First-principles data

| compound | case | functional | remark | result |
|---|---|---|---|---|
| benzene adsorbed on Ir(111), with a quarter layer of O in fcc hollows (2×2) | coverage 0.98 × 10¹⁴ cm⁻², molecular state | rev-vdW-DF2 | a bond of the surface opens | shortest bond from adsorbate C to surface Ir 2.15 Å |
| HCN* on Al/Ir-terminated IrAl(110) | - | rev-vdW-DF2 | - | shortest bond from adsorbate C to surface Ir 2.15 Å; shortest bond from adsorbate C to surface Al 2.44 Å; shortest bond from adsorbate N to surface Al 1.90 Å; shortest bond from adsorbate N to surface Ir 2.24 Å; C-H bond length within the adsorbate 1.10 Å; C-N bond length within the adsorbate 1.32 Å |